r2SCAN run on Ta at the Σ11 symmetric tilt grain boundary of bcc Mo with boundary plane (332) and tilt axis [1-10], substitutional at a Mo site 1.9 Å from the GB plane, one solute per 0.93 nm² (remark: this method missed its lab check) finished: segregation energy from a substitutional site in bulk Mo (negative if bound) = 0.33 eV